trigonal Hf3ZrS5Se3 in P3m1, trigonal, Lu dopant on a Hf site (site 2 of 3), substituted fraction x = 1/9 | SevenNet-0+D3(BJ) (machine-learned potential) | substitution energy E_sub: 0.0 eV
tetragonal Pt5Ni3 in P4/mmm, tetragonal, Zn dopant on a Ni site (site 1 of 2), x_Zn = 16.7% | LDA (VWN) (remark: doubtful) | total spin moment ms of the cell: 3.825 Bohr magnetons
Zr3O in P6322, Br substituting for O, 1 in 6 | r2SCAN+rVV10 | density of electronic states g(E) within roughly 0.4 eV on either side of the Fermi level: 0.645 states/eV per atom
trigonal Y3ScC2Se2(11-20) slab in P3m1, trigonal, 9.1 Å thick | HISS | ionization energy: 4.3 eV
monoclinic HfSnPt2Se8 in P2/m, monoclinic, Bi dopant on a Hf site, substituted fraction x = 1/4 | r2SCAN+rVV10 | calculated largest eigenvalue gap in the neighborhood of the Fermi level: 0.467 eV | calculated HOMO-LUMO gap: 0.000 eV
cubic RhNi3(1 1 1) slab in Pm-3m, cubic, 4.1 Å thick | rVV10 | magnetic moment: 0.8 μ_B/atom
TiRh6Au2 in Immm | PET-OMat-S (machine-learned potential) | shear sound speed (polycrystalline): 2.612 km s⁻¹ | Debye temperature derived from elastic moduli: 352.8 K
Pb2Hg2SeS3 in P3m1 | r²SCAN | effective mass of electrons: 0.19 m_0
orthorhombic BaAu2GeTe4 in I222, orthorhombic | r²SCAN | calculated largest eigenvalue gap in the neighborhood of the Fermi level: 0.331 eV | calculated HOMO-LUMO gap: 0.115 eV
Au3Ag2BiIn2 in Fmmm | GGA-PBEsol | density: 13.04 g/cm³ | mean nearest-neighbor separation: 2.871 Å | unit-cell edge length a: 9.621 Å | lattice constant b: 9.788 Å | unit cell dimension c: 13.47 Å | Ag–neighbour distance averaged over the 12 closest atoms: 3.053 Å
monoclinic PdAu2Sn2 in C2/c, monoclinic, neutral Sn-on-Pd antisite defect, periodic cell with 30 atoms | r²SCAN | density of electronic states g(E) within roughly 0.4 eV on either side of the Fermi level: 0.339 states/eV per atom
LaZnAl in C2/m, (110) surface, 7.9 Å film | HSE | electron work function: 3.2 eV